{"compound": "chalcopyrite CuAlTe2", "method": "DFT-PBEsol", "remark": "doubtful", "relative permittivity εr (electronic contribution, averaged over directions)": 10.11, "directionally averaged long-wavelength refractive index": 3.180, "expt.": "refractive index = 3.3 (chalcopyrite)"}
{"compound": "B2PAs", "space_group": "Pmc21", "method": "DFT-PBEsol", "remark": "doubtful", "relative permittivity εr (electronic contribution, averaged over directions)": 9.573, "directionally averaged long-wavelength refractive index": 3.094}
{"compound": "AgBS2", "space_group": "I-42d", "method": "r2SCAN+D4", "relative permittivity εr (electronic contribution, averaged over directions)": 7.076, "directionally averaged long-wavelength refractive index": 2.660, "double refraction (ne − no)": -0.127}
{"compound": "Ca2S5O", "space_group": "C2", "method": "DFT-r2SCAN", "remark": "doubtful", "relative permittivity εr (electronic contribution, averaged over directions)": 4.985, "directionally averaged long-wavelength refractive index": 2.233}
{"compound": "Ge3Se4O2", "space_group": "P1", "method": "DFT-PBEsol", "relative permittivity εr (electronic contribution, averaged over directions)": 8.133, "directionally averaged long-wavelength refractive index": 2.852}
{"compound": "Sc2SiGeO7", "space_group": "Cm", "system": "(001)-plane biaxial strain: -0.75%", "method": "r2SCAN+D3(BJ)-ATM", "relative permittivity εr (electronic contribution, averaged over directions)": 3.450, "directionally averaged long-wavelength refractive index": 1.857}
{"compound": "NbVO5", "space_group": "P4/nmm", "method": "DFT-PBEsol", "relative permittivity εr (electronic contribution, averaged over directions)": 5.551, "directionally averaged long-wavelength refractive index": 2.356}
{"compound": "Li2PdH4", "space_group": "I4/mmm", "method": "EV93", "relative permittivity εr (electronic contribution, averaged over directions)": 4.315, "directionally averaged long-wavelength refractive index": 2.077}
{"compound": "SrCaAuP", "space_group": "F-43m", "method": "N12", "remark": "doubtful", "relative permittivity εr (electronic contribution, averaged over directions)": 27.43, "directionally averaged long-wavelength refractive index": 5.238}
{"compound": "ordered Si0.25Ge0.75N", "space_group": "Pm", "method": "DFT (LDA)", "relative permittivity εr (electronic contribution, averaged over directions)": 6.095, "directionally averaged long-wavelength refractive index": 2.469}
{"compound": "Sr2AlO3H", "space_group": "I4mm", "method": "DFT (LDA)", "relative permittivity εr (electronic contribution, averaged over directions)": 3.886, "directionally averaged long-wavelength refractive index": 1.971, "double refraction (ne − no)": 0.025}
{"compound": "K2NaIrH6", "space_group": "Fm-3m", "method": "DFT-PBEsol", "relative permittivity εr (electronic contribution, averaged over directions)": 3.536, "directionally averaged long-wavelength refractive index": 1.880, "double refraction (ne − no)": 0.000}
{"compound": "CsAuZnTeSe", "space_group": "C2/m", "method": "DFT-PBEsol", "relative permittivity εr (electronic contribution, averaged over directions)": 6.598, "directionally averaged long-wavelength refractive index": 2.569}
{"compound": "CaS3", "space_group": "Aea2", "system": "(001)-plane biaxial strain: -2.25%", "method": "DFT-r2SCAN", "remark": "doubtful", "relative permittivity εr (electronic contribution, averaged over directions)": 5.604, "directionally averaged long-wavelength refractive index": 2.367}
{"compound": "La3Tl3SeS2Te3", "space_group": "Cm", "method": "DFT-r2SCAN", "relative permittivity εr (electronic contribution, averaged over directions)": 7.408, "directionally averaged long-wavelength refractive index": 2.722}
{"compound": "Na2PbHgCl6", "space_group": "R3", "method": "DFT (LDA)", "relative permittivity εr (electronic contribution, averaged over directions)": 3.932, "directionally averaged long-wavelength refractive index": 1.983, "double refraction (ne − no)": 0.014}
{"compound": "Ca2V2O7", "space_group": "P-1", "system": "+2% biaxial strain in the (001) plane", "method": "r2SCAN+D3(BJ)-ATM", "relative permittivity εr (electronic contribution, averaged over directions)": 3.728, "directionally averaged long-wavelength refractive index": 1.931}
{"compound": "Cs2OsO2Br4", "space_group": "C2/m", "method": "r2SCAN+D3(BJ)-ATM", "relative permittivity εr (electronic contribution, averaged over directions)": 3.086, "directionally averaged long-wavelength refractive index": 1.757}
{"compound": "Tl2In2BrCl5", "space_group": "P1", "method": "DFT-PBEsol", "relative permittivity εr (electronic contribution, averaged over directions)": 4.469, "directionally averaged long-wavelength refractive index": 2.114}
{"compound": "CsVOBrCl3", "space_group": "P1", "system": "(100)-plane biaxial strain: -1%", "method": "DFT-PBEsol", "remark": "doubtful", "relative permittivity εr (electronic contribution, averaged over directions)": 3.812, "directionally averaged long-wavelength refractive index": 1.952}
{"compound": "SrBi2SnO6", "space_group": "R3", "system": "external pressure of 4 GPa", "method": "DFT (LDA)", "relative permittivity εr (electronic contribution, averaged over directions)": 5.642, "directionally averaged long-wavelength refractive index": 2.375, "double refraction (ne − no)": -0.102}
{"compound": "Li2PbGeTe4", "space_group": "I-42m", "method": "DFT-r2SCAN", "remark": "doubtful", "relative permittivity εr (electronic contribution, averaged over directions)": 11.33, "directionally averaged long-wavelength refractive index": 3.366}
{"compound": "Rb2HfIBr5", "space_group": "I4mm", "method": "DFT-r2SCAN", "relative permittivity εr (electronic contribution, averaged over directions)": 3.248, "directionally averaged long-wavelength refractive index": 1.802, "double refraction (ne − no)": 0.034}
{"compound": "VIrGe", "space_group": "F-43m", "method": "DFT-PBEsol", "remark": "doubtful", "relative permittivity εr (electronic contribution, averaged over directions)": 30.66, "directionally averaged long-wavelength refractive index": 5.538}
{"compound": "MgO", "space_group": "P42/mnm", "method": "DFT-r2SCAN", "relative permittivity εr (electronic contribution, averaged over directions)": 2.760, "directionally averaged long-wavelength refractive index": 1.661, "double refraction (ne − no)": -0.014, "expt.": "MgO (Fm-3m): refractive index = 1.736 (mean index); MgO (phase not stated): electronic permittivity = 2.95 (square of refractive index, labelled sodium D line)"}
{"compound": "MgCdZnMoO6", "space_group": "R3", "method": "EV93", "relative permittivity εr (electronic contribution, averaged over directions)": 5.380, "directionally averaged long-wavelength refractive index": 2.319, "double refraction (ne − no)": -0.044}
{"compound": "Ti2Pt2GeSn", "space_group": "R3m", "method": "DFT (LDA)", "remark": "doubtful", "relative permittivity εr (electronic contribution, averaged over directions)": 19.83, "directionally averaged long-wavelength refractive index": 4.453}
{"compound": "In3GaS4Te2", "space_group": "P1", "method": "DFT-r2SCAN", "relative permittivity εr (electronic contribution, averaged over directions)": 6.128, "directionally averaged long-wavelength refractive index": 2.476}
{"compound": "Ca6Se3TeS2", "space_group": "C2/m", "method": "DFT-r2SCAN", "relative permittivity εr (electronic contribution, averaged over directions)": 5.084, "directionally averaged long-wavelength refractive index": 2.255}
{"compound": "Cs2Rb2IBr3", "space_group": "Cm", "method": "DFT-r2SCAN", "relative permittivity εr (electronic contribution, averaged over directions)": 2.503, "directionally averaged long-wavelength refractive index": 1.582}
{"compound": "Na4Ca4As3P", "space_group": "P-43m", "method": "DFT-r2SCAN", "relative permittivity εr (electronic contribution, averaged over directions)": 5.627, "directionally averaged long-wavelength refractive index": 2.372, "double refraction (ne − no)": 0.000}
{"compound": "SrAl2Te4", "space_group": "P4/nbm", "method": "DFT-PBEsol", "relative permittivity εr (electronic contribution, averaged over directions)": 7.899, "directionally averaged long-wavelength refractive index": 2.811}